First-principles data

According to transition-state theory on HSE06-D3(BJ)//r2SCAN+rVV10, the etch step (*NH)2(*O)Si(OH) + HF(g) + H2O(g) → (*NH)2(*O)SiF + H2O(g) + H2O(g) (HF replacing OH, with H2O as the proton's relay) on amorphous Si2N2O surface with 1.7 NH2/nm², 3.4 OH/nm² and 3.4 NH/nm² (at the silicon atom that originally has 1.62 and 1.66 Å Si-O bonds and 1.70 and 1.73 Å Si-N bonds, losing the 1.62 Å bond, 1.18 nm² per cell) (remark: r2SCAN+rVV10 missed its lab check on barriers; a higher saddle may lie on the way; its edge-sharing tetrahedra may be unusually reactive; one patch of a glass that a learned potential made; one site of one small amorphous model; the saddle may be that of another motion; the surface is metastable, as it has a lower form) has a log10 of the rate constant in s⁻¹ for reaction from the adsorbed state at 25 °C of -13.2, a log10 of the rate constant in s⁻¹ for reaction from the adsorbed state at 250 °C of -2.6 and a log10 of the rate constant in s⁻¹ for reaction from the adsorbed state at 600 °C of 2.9.